DFT results

crystal & space group & functional & result \\
\hline
Cs2WF5 & P4/mmm, #123 & r2SCAN & density 5.066 g/cm³; mean distance to the nearest neighbour 2.315 Å; lattice constant c 4.190 Å \\
RuN3O3Br & P63mc, #186 & mTASK & calculated band gap 1.82 eV \\